Computed values

formula & case & functional & remark & E_removal (neutral F to infinite separation, unrelaxed) [eV] \\
\hline
initially bare Si(100), with buckled dimers (p(2×2)), then modified (added HF: 0.8 per nm²) & recoil ejection of F from the surface, kick along the outward normal to the F atom, which has 1 F-Si bond to the surface and is outermost, 1.18 nm² cell at 0 K & r2SCAN & this method missed its lab check on differences between elements' cohesive energies & 5.79 \\